First-principles data

Q: What does DFT (r2SCAN) give for CrCo2In (Fm-3m)?
A: The density of states within about 0.4 eV of the Fermi energy is 1.070 states/eV per atom, the spin polarization P close to the Fermi level is 11.80 % and the maximum atom-resolved spin moment is 2.124 μB.

Q: What does DFT (r2SCAN) give for Ti4CrWAl2Ga2 (Pm, No. 6) (4/4 SL) (remark: doubtful: differences from other cells or methods may come from unequal k-meshes, smearings or other settings)?
A: The magnetic moment is 0.3 Bohr magnetons per atom.

Q: What does AM05 give for LaPt2Ga2 (P4/nmm, No. 129)?
A: The computed E_gap is 0.0 eV.

Task: estimate the HSE06+D3 result for Ir2TeSeF2 (P3m1, No. 156) (1/1 SL).
Answer: mass density 9.661 g/cm³, avg. NN distance rNN 2.369 Å, lattice parameter a 3.542 Å, c 9.951 Å, average nearest-neighbor distance around Se (CN = 3) 2.379 Å and average nearest-neighbor distance around Te (CN = 3) 2.489 Å

Task: estimate the DFT-PBEsol result for B2 MgY (Pm-3m).
Answer: density of states within about 0.4 eV of the Fermi energy 1.061 states/eV per atom

Task: estimate the WC result for MoWPt2Pd2 (Pmm2, No. 25) (1/1 SL).
Answer: computed E_gap 0.0 eV

Q: What does r2SCAN+rVV10 give for NbMoS4 (R3m) (2 + 2 superlattice)?
A: The density of states within about 0.4 eV of the Fermi energy is 0.358 states/eV per atom.

Task: estimate the hybrid DFT (HSE06) result for SrZrAs2 (P63/mmc, No. 194).
Answer: computed E_gap 0.0 eV